Simulation summary

compound  symmetry  case  theory  E<sub>vac</sub> − E<sub>CBM</sub> [eV]
monoclinic BaSeO<sub>3</sub>(001) slab  No. 11  terminated by O over Se, from the bulk band edges  r2SCAN meta-GGA  1.31